Calculated properties

Crystal  Space group  Case  Theory  Result
Ti₄CoAl₃  Cm, No. 8  -  HISS  electronic density of states near the Fermi level (within about 0.2 eV) 0.451 states/eV per atom
ScAuSn  P-62m, No. 189  -  revTPSS  electronic density of states near the Fermi level (within about 0.2 eV) 0.552 states/eV per atom
La4PtSe3  Cmmm  -0.5% uniaxial strain along [010]  vdW-DF  electronic density of states near the Fermi level (within about 0.2 eV) 0.756 states/eV per atom
BaNiPb₂  Cmcm, No. 63  [100] axis strained uniaxially by -1%  HSE06 hybrid DFT  electronic density of states near the Fermi level (within about 0.2 eV) 0.508 states/eV per atom; ΔE vs. the undeformed cell 0.433 meV atom⁻¹; tension-positive uniaxial stress -0.564 GPa
Pd₂Se  P6₃/mmc, No. 194  -  HSE06 hybrid DFT  electronic density of states near the Fermi level (within about 0.2 eV) 0.482 states/eV per atom
LaYFe₂CSi₂  Cm, No. 8  uniaxial [010] strain of +2.4%, laterally clamped  r2SCAN+SOC  electronic density of states near the Fermi level (within about 0.2 eV) 0.428 states/eV per atom
Sc₂TiInO₆  R3, No. 146  -  DFT-LDA  electronic density of states near the Fermi level (within about 0.2 eV) 0.451 states/eV per atom; electron spin polarization in an energy window around EF 81.73 %; maximum atom-resolved spin moment 0.799 μB
MgSnZnSe₃  P3m1, No. 156  -  DFT-LDA  electronic density of states near the Fermi level (within about 0.2 eV) 0.060 states/eV per atom
Sr₂IrPtSi₂  P-4m2, No. 115  -  r2SCAN meta-GGA  electronic density of states near the Fermi level (within about 0.2 eV) 0.298 states/eV per atom
Cu₂Al₃  P-3m1, No. 164  uniaxial [1-100] strain of +2.4%, laterally clamped  MGGAC  electronic density of states near the Fermi level (within about 0.2 eV) 0.222 states/eV per atom
BaO₄  P2/m, No. 10  -  DFT-LDA  electronic density of states near the Fermi level (within about 0.2 eV) 0.722 states/eV per atom
Y₃Pd₂In₃  P-62m, No. 189  ε_biax = -1.6% in the (0001) plane  r2SCAN+D3(BJ)  electronic density of states near the Fermi level (within about 0.2 eV) 0.598 states/eV per atom; mean in-plane stress σ∥ (positive = tensile) -1.980 GPa
IrPt  I4₁/amd, No. 141  using the IrCo cell parameters  GGA-PBEsol  electronic density of states near the Fermi level (within about 0.2 eV) 0.819 states/eV per atom; mean magnitude of the group velocity on the Fermi surface 5.936 10⁵ m/s
Y₃Sb₂Te  P-3m1, No. 164  -  HSE06 hybrid DFT  electronic density of states near the Fermi level (within about 0.2 eV) 0.275 states/eV per atom; isotropic shear modulus μ (Hill approximation) 39.39 GPa; Young's modulus (Voigt–Reuss–Hill average) 97.96 GPa; elastic stiffness coefficient c11 114.3 GPa; elastic stiffness coefficient c12 32.34 GPa; elastic stiffness coefficient c13 45.53 GPa
Nb₅CoZn₄  P4/mmm, No. 123  -  DFT-LDA  electronic density of states near the Fermi level (within about 0.2 eV) 0.671 states/eV per atom; maximum atom-resolved spin moment 0.000 μB
Ba₂Li₆In  P-3m1, No. 164  -  WC  electronic density of states near the Fermi level (within about 0.2 eV) 0.571 states/eV per atom